AlRh₂Mn₄Ge in I4mm; DFT-r2SCAN; shear modulus of elasticity 59 GPa; Young's modulus (Y) 151 GPa
VSbO₄Se in P2₁; r2SCAN+U+rVV10; volume 17.4 Å^3/atom
Ag₂OF₂ in I-4m2; DFT-HSE06; computed direct band gap 1.64 eV
AlIr₄Fe₂Mg in I4₁/amd; DFT-r2SCAN; net magnetic moment μ 1.13 μB per atom
Cr2SiBi in P4/nmm; r2SCAN+rVV10; net magnetic moment μ 0.00 μB per atom
Sc₂Co₂Se₅ in Cm; r2SCAN+rVV10; density 4.95 g/cm3; energy relative to competing phases 29 meV per atom; cohesive energy 4.75 eV atom⁻¹
(11-24) NiAs-type chromium(II) selenide surface; r2SCAN+rVV10; WF 4.14 eV
VPtSi in Pnma; DFT (LDA); computed bandgap energy 0.00 eV